First-principles data

| Formula | Symmetry | Case | Theory | Resistivity ρ at 300 K [μΩ cm] | expt. |
|---|---|---|---|---|---|
| PtAg2 | P-3m1 | lattice fixed to that of PtCu2 | DFT (PBEsol) | 1.3 | - |
| Ti2NbCN2 | P3m1 | - | DFT (PBEsol) | 23.5 | - |
| C15 YIr2 | Fd-3m | - | r2SCAN meta-GGA | 74.4 | - |
| body-centered tetragonal In | - | - | DFT (PBEsol) | 8.7 | resistivity 8.37 μΩ cm (body-centred tetragonal, 293 K) |